Calculated properties

glassy InGaZnO4, O atom (bonded to 1 In, 2 Ga and 1 Zn; 2.78 Å from the defect) at an O vacancy holding two H (charge +2; as one H on metal and a hydroxyl; the missing O was bonded to 2 Ga and 1 Zn; nearest metals Ga at 1.8 Å, Ga at 1.9 Å, Zn at 2.5 Å, Zn at 3.9 Å and Ga at 3.9 Å) by LAK on r2SCAN geometries (remark: such values missed their lab check; a learned potential made the glass) -> ¹⁷O quadrupolar coupling constant C_Q 3.43 MHz